Calculated properties

α-quartz SiO$_2$ (#154), C-Sn pair ($\mathrm{C_{O}}$–$\mathrm{Sn_{Si}}$), charge +1, spin 1/2, about C1 symmetry, nucleus: O with 2 Si at 1.62 Å, 3.04 Å from the atom with the most spin
functional: HSE06
remark: this charge is never the stable one
isotropic hyperfine parameter a for ¹⁷O: -9.48 MHz
anisotropic part b of the ¹⁷O hyperfine interaction (A∥ = a$_{iso}$ + 2b): -1.08 MHz
e²qQ/h for ¹⁷O: -6.15 MHz
asymmetry parameter of the electric-field-gradient (EFG) tensor: 0.07
atomic spin population (Voronoi partitioning): 0.006 electrons
atomic s spin population ρ$_s$ (PAW sphere): 0.001 electrons